DFT results

We ran harmonic transition-state theory on RPBE//rev-vdW-DF2 on the reaction Ru(CH2CHCHCH2)(PhEt)* → Ru(cyclo[C(CHCH3)CHCHCHCHCH])(CH2CHCHCH2)* + H* on Ru(0001) precovered with 7.5 O per nm² (1.59 nm² cell, PhEt: ethylbenzene) (remark: may be too fast, as any rise to the separated fragments isn't counted) and found that its log10 of the reactive uptake coefficient at 300 °C, excluding site blocking by the layer is -16.1.
We ran harmonic transition-state theory on RPBE//rev-vdW-DF2 on the reaction SiH3CH3* → SiH2CH3* + H* on Si-terminated CoSi2(111) precovered with 9.9 Cl per nm² (1.12 nm² cell) (remark: the layer has a lower arrangement that the search missed; the surface itself rearranges; the layer rearranges into a higher form than its reference, and a lower one may exist; may include a further rebuilding of the surface) and found that its log10 of the reactive uptake coefficient at 300 °C, excluding site blocking by the layer is -34.2.
When the reaction MoHCp(CO)3* → MoH(cyclo[CCHCHCHCH])(CO)3* + H* on Mo(110) precovered with 11.4 O per nm² (surface cell area 1.75 nm²) is calculated with harmonic transition-state theory on RPBE//rev-vdW-DF2 (remark: the layer has a lower arrangement that the search missed; the barrier may be far too high, as the path may not begin at the reactant's lowest pose; may be too fast, as any rise to the separated fragments isn't counted), the log10 of the reactive uptake coefficient at 300 °C, excluding site blocking by the layer is -25.2.
We ran harmonic transition-state theory on rev-vdW-DF2 on HCOOH* → HCOO* + H* on Cp-precovered Rh(211) (1.7 Cp/nm²) (surface cell area 1.78 nm²) (remark: this method missed its lab check on clean surfaces' barriers; the search may have missed a lower arrangement of the layer; any barrier to entering the layer is left out) and found that its log10 of the reactive uptake coefficient at 300 °C, excluding site blocking by the layer is 0.0.
We ran harmonic transition-state theory on RPBE//rev-vdW-DF2 on the fragmentation of surface-bound Si₃H₈ into SiH₃SiH₂ and SiH₃ adsorbates on Si-terminated TaSi₂(101̄2) after preadsorption of 15.7 × 10¹⁴ F atoms/cm² (surface cell area 1.53 nm²) (remark: the layer has a lower arrangement that the search missed; the surface itself rearranges; counts from the reactant's rearranged layer; the search may have missed a lower arrangement of the layer; may include a further rebuilding of the surface; no saddle, and the path may rise further) and found that its log10 of the reactive uptake coefficient at 300 °C, excluding site blocking by the layer is -27.0.
We ran harmonic transition-state theory on RPBE//rev-vdW-DF2 on the reaction NH3* → NH2* + H* on Ir(111) precovered with 2.9 PF3 per nm² (1.03 nm² cell) (remark: any barrier to entering the layer is left out) and found that its log10 of the reactive uptake coefficient at 300 °C, excluding site blocking by the layer is -8.2.
When the fragmentation of surface-bound Ti(CH₃)Cl₃ into TiCl₃ and CH₃ adsorbates on Al-terminated Al₃Ti(110) after preadsorption of 17.1 × 10¹⁴ H atoms/cm² (surface cell area 1.4 nm²) is calculated with harmonic transition-state theory on r²SCAN+rVV10//rev-vdW-DF2 (remark: the same calculation in rev-vdW-DF2 missed its lab check on clean surfaces' barriers; the saddle has no imaginary mode on a rigid slab; the layer rearranges into a higher form than its reference, and a lower one may exist; the search may have missed a lower arrangement of the layer; any barrier to entering the layer is left out; may be too fast, as any rise to the separated fragments isn't counted), the log10 of the reactive uptake coefficient at 300 °C, excluding site blocking by the layer is 0.0.
When the reaction HF* → F* + H* on Si-terminated Mo₃Si(110) precovered with 8.9 F per nm² (surface cell area 1.35 nm²) is calculated with harmonic transition-state theory on optB88-vdW//rev-vdW-DF2 (remark: the same calculation in rev-vdW-DF2 missed its lab check on clean surfaces' barriers; the surface itself rearranges; any barrier to entering the layer is left out), the log10 of the reactive uptake coefficient at 300 °C, excluding site blocking by the layer is -2.2.